Y4IrPd3 (P4/mmm) by r²SCAN → orbital-resolved DOS at EF for Y 4d (eV⁻¹ per Y atom) 0.53, orbital-resolved DOS at EF for Ir 5d (eV⁻¹ per Ir atom) 0.75, orbital-resolved DOS at EF for Pd 4d (eV⁻¹ per Pd atom) 0.15
Cu2SrGe (P63/mmc) by r²SCAN → reflectivity at 450 nm 44 %, reflectivity at 550 nm 48 %, reflectivity at 633 nm 58 %, reflectivity at 650 nm 59 %